r²SCAN run on Au₂Mg₃Y₂ (No. 12) finished: ρλ product along the least favorable axis = 45.9 ×10⁻¹⁶ Ω m²
r²SCAN run on Pd₃SbAs (No. 12) (remark: metallic, and in good metals electrons carry most of the heat) finished: bulk/shear modulus ratio = 3.90, compressional wave velocity = 3.96 km/s, transverse sound velocity = 1.73 km/s, Debye sound velocity vD = 1.95 km/s, ΘD = 222 K, minimum lattice thermal conductivity = 0.60 W/m·K
r²SCAN run on LaAg2Zn9 (R-3m) finished: EFG tensor eigenvalue Vzz for La = -1.53 ×10²¹ V/m², EFG asymmetry (La) = 0.00, magnitude of the La quadrupole coupling constant = 7.64 MHz, maximum lanthanum nuclear quadrupole resonance (NQR) frequency = 1.64 MHz, EFG tensor eigenvalue Vzz for Ag = 0.85 ×10²¹ V/m², EFG asymmetry (Ag) = 0.00
r2SCAN+rVV10 run on C16H12N2O (P1) finished: energy separation between the two highest valence bands = 0.01 eV